Computed values

formula; space group; system; method; remark; result; measured
Cd1 S2 Zn1; R3m, #160; -1.6% axial strain in the [0001] direction; r2SCAN; -; "lattice constant a 3.988 Å; lattice constant c 19.40 Å; density 4.511 g/cm³; mean distance to the nearest neighbour 2.378 Å; shortest distance from Zn to its first shell of neighbours 2.309 Å; longest distance from Zn to its first shell of neighbours 2.398 Å"; -
Ca3 Hf2 N6 Zr1; C2/m, #12; -; AM05; doubtful; electron effective mass 0.25 electron masses; -
Ca2 Cd1 F2 Se2; P-4m2, #115; -; PET-MAD-S 1.6 (machine-learned potential); -; "shear modulus (Hill average) 29.40 GPa; Young's modulus (Hill average) 75.64 GPa; elastic constant C11 117.5 GPa; elastic constant C12 20.64 GPa; elastic constant C13 39.46 GPa; elastic constant C33 97.47 GPa"; -
Zn3C; R-3m; -; PBEsol; -; formation energy 0.76 eV per atom; -
bismuth arsenate; I41/a, #88; -; PBEsol; -; "density 7.607 g/cm³; mean distance to the nearest neighbour 1.839 Å; lattice constant a 5.107 Å; lattice constant c 11.65 Å; mean distance from the As site to its 4 nearest neighbours 1.724 Å"; density = 7.64 g/cm³ (tetrarooseveltite, scheelite type, from X-ray cell), a = 5.08, c = 11.7 Å (tetragonal)
Nb2 S2 Se4 Sn1; P3m1, #156; -; r2SCAN+D3(BJ); -; formation energy -0.82 eV per atom; -
CaMg7O8; P3m1; -; HSE06; -; calculated smallest direct gap 4.938 eV; -
N3 W1 Zr2; P-3m1, #164; -; PBEsol; -; volume 11.1 Å³ per atom; -